DFT results

Mo3Si (space group No. 223), Os dopant on a Mo site (Os_{Mo}) by r²SCAN -> Os Bader charge -0.96 e, Os site moment, m(Os) 0 μB, V_rel -1.2 Å³, closest Os-Mo contact 2.47 Å, closest Os-Si contact 2.72 Å
4H-SiC (space group No. 186), Sc-O pair (Sc_{Si}–O_{C}), hexagonal C site plus cubic (k) Si site, M(q = 0) = 1 μ_B, M(q = -1) = 0 μ_B by r²SCAN (remark: such values missed their lab check) -> Franck–Condon energy E_FC in final charge state 0, from the ground-state geometry of initial charge state -1 0.61 eV, Huang-Rhys parameter for charge state 0, from the relaxed geometry of charge state -1 15, effective phonon energy at charge 0, 0/-1 configuration coordinate 37 meV, Franck–Condon energy E_FC in final charge state -1, from the ground-state geometry of initial charge state 0 0.48 eV, Huang-Rhys parameter for charge state -1, from the relaxed geometry of charge state 0 9.6, effective phonon energy at charge -1, 0/-1 configuration coordinate 44 meV
amorphous In-Zn oxide (In:Zn = 2:1), In atom (bonded to 5 O; to 6 O without the defect; 2.36 Å from the defect) at an O vacancy with one H 3.1 Å away (charge -1; as H on metal; the missing O was bonded to 3 In; the metals nearest to the vacant site are In at 1.5 Å, In at 2.1 Å, In at 2.4 Å, Zn at 2.4 Å and In at 3.6 Å) by HSE06 on r²SCAN geometries (remark: such values missed their lab check, which had only other elements; a learned potential made the glass; it may ionize in a larger cell; metals trap two of the electrons, and in HSE06 such forms are almost never as stable as charge +1; includes a lasting rearrangement of the glass) -> nuclear quadrupole interaction constant C_Q(¹¹⁵In) -396 MHz
clean α-Al2O3(0001), Ti atom (bonded to 4 O, and to 3 O of the surface) of intact adsorbed Ti(OMe)4, adsorbed at an areal density of 0.73/nm² by r²SCAN ΔSCF on r²SCAN+rVV10 geometries (remark: not checked against measurements; less sure, as electrons probably drifted into a level that the hole pulls down; less sure for a transition metal in a compound) -> core-level Ti 2p3/2 binding-energy shift (relative to Ti bonded to 4 O in gaseous Ti(OMe)4) 0.84 eV, final-state (screening) part of the Ti 2p3/2 shift (relative to Ti bonded to 4 O in gaseous Ti(OMe)4) -1.69 eV
amorphous In-Ga-Zn oxide (In:Ga:Zn = 5:1:6), O atom (neighbours Ga at 2.00 Å (which has 5 O), Zn at 2.01 Å (4 O), In at 2.06 Å (4 O), Zn at 2.06 Å (4 O); 1.72 Å from the defect) at an O vacancy (charge +2; the missing O was bonded to 2 In and 2 Zn; nearest metals Zn at 2.2 Å, In at 2.2 Å, Zn at 2.6 Å, In at 2.6 Å and Ga at 3.3 Å), 1 eV broadening, energy scale calibrated to ZnO's measured peak by r²SCAN with half a core hole (remark: such values missed their lab check; a learned potential made the glass) -> leading-edge position of the O K-edge XAS at σ_abs = 0.25 Mb 531.72 eV, centre of gravity of the oxygen K-edge X-ray absorption spectrum over 528–548 eV 538.57 eV, photon energy of the 1st of 2 absorption maxima at the oxygen K edge 535.9 eV, position of the 2nd of 2 oxygen K-edge absorption peaks 541.4 eV
HfSiO4 (space group No. 141), Sb dopant on a Hf site (Sb_{Hf}), charge 0, spin 1/2, about D2d symmetry, nucleus: O with 1 Si at 1.63 Å, 1 Sb at 2.15 Å and 1 Hf at 2.23 Å, 2.15 Å from the atom with the most spin, mean of 4 alike by r²SCAN on HSE06 geometries (remark: this charge is never the stable one; in a test radical the isotropic part was over 25% off the all-electron value) -> ¹⁷O isotropic hyperfine coupling constant -89.5 MHz, uniaxial hyperfine constant b of the oxygen-17 nucleus (A∥ = a + 2b) -13.7 MHz
the reaction HCOOH* → CHOH* + O* on Mo(321) precovered with 5.4 I per nm², 1.11 nm² cell by harmonic transition-state theory on rev-vdW-DF2 (remark: this method missed its lab check on clean surfaces' barriers; the layer rearranges into a higher form than its reference, and a lower one may exist) -> log10 of the forward rate constant in s⁻¹ at 200 °C 10.9, log10 of the forward rate constant in s⁻¹ at 300 °C 11.3, log10 of the forward rate constant in s⁻¹ at 400 °C 11.5, log10 k_b (s⁻¹ per site, unit coverages) at 300 °C 2.3
H3PO4-mediated aqueous Si-O bond scission in Si(OH)3-OSi(CH3)3, modelling a silylated oxide or a low-k film, extra explicit waters: 3, etchant: 1 M, mechanism: associative by ωB97M-V/SMD//B3LYP-D4 (remark: this method missed its lab check) -> Gibbs free energy of association of the separated reactants into the reactant complex at 25 °C 17.4 kJ/mol, free-energy difference at 25 °C (first intermediate, an adduct, minus separated reactants) 62.3 kJ/mol, ΔG‡(TS2, H transfer) measured from the separated reactants at 25 °C 70.5 kJ/mol, Gibbs free energy change from the separated reactants to the second intermediate, an adduct, at 25 °C 53.3 kJ/mol, ΔG(separated reactants → H-transfer TS3) at 25 °C 77.6 kJ/mol, ΔG(INT3, adduct) vs. separated reactants at 25 °C 77.4 kJ/mol